DFT results

| formula | space group | functional | remark | result |
|---|---|---|---|---|
| HfNbCN | #123 | DFT (PBEsol) | - | bulk modulus 301 GPa |
| LaLuCu2O2Te2 | P4mm | DFT (PBEsol) | doubtful | mean electron mass 1.79 electron masses |
| MgLaCu2Zn2 | P-3m1 | DFT (PBEsol) | - | volume 18.1 Å³ per atom |
| Ti₃SO₅ | #157 | DFT-LDA | without LO-TO splitting | top optical phonon 635 cm⁻¹ |